Calculated properties

thermal ALD of NbSi2 on Si-terminated NbSi2(10-12) from NbCp(CO)4, then SiH3N(CH3)2, doses: 10 Pa for 2 s then 100 Pa for 10 s, with 5 s purges
functional: a mean-field microkinetic model on r2SCAN+rVV10//rev-vdW-DF2 (worse than guessing on published processes)
remark: this model missed its lab check; the model has no sink for the precursor's carbon, so any that stays limits growth; saturation is unsure, as dense layers rebuild the surface; no growth of NbSi2, with solid Si3N4 favoured; that may be false, as this functional puts deposition too far uphill; not yet steady
net Nb growth per cycle (200 °C): 0.00 atoms/nm²
net Si growth per cycle (200 °C): 0.00 atoms/nm²